hexagonal MgRuAs (P-62m, No. 189), (10-10) surface, 11.6 Å film; LDA (remark: doubtful: it includes the strain energy of another functional's geometry); surface energy σ 1.60 J m-2
tetragonal Nb14MoRh (P4/mmm, No. 123), Nb-site W (site 1 of 5), 1 in 28; PBEsol; energy of substitution -0.05 eV
Sr4Ag (I4/m), (001) surface, 6.0 Å film; HSE06 (remark: doubtful: it includes the strain energy of another functional's geometry); surface energy σ 0.44 J m-2
Ti2MoGe2Si4, (001) thin film, about 13 Å thick (on the ordered crystal's own axes), with Sn for the outermost Si; PBEsol; E_vac − E_F 3.69 eV